r2SCAN predicts that Gd₃O₄F [R3̄m] has a mass per unit volume of 8.21 g/cc, an energy above the convex hull of competing phases of 26 meV atom⁻¹ and an atomization energy per atom of 6.88 eV per atom.